Calculated properties

rhombohedral S by DFT-LDA => computed E_gap 1.6 eV; vs expt.: S (Fddd): band gap = 2.65 eV (298 K)
Nb4InGaC2 (space group P-6m2), -2.4% equibiaxial strain in (0001) by HSE06 hybrid DFT => average DOS within approximately ±0.2 eV of the Fermi level 0.330 states/eV per atom
GeSn3S7Se (space group R3m) by DFT (PBEsol) => E_f -0.4 eV per atom
Mo3PtB4 (space group Pmmm), +1% uniaxial deformation along [100] by r2SCAN meta-GGA => largest Pt–ligand distance in the first coordination shell 2.354 Å, average lateral strain -0.361 %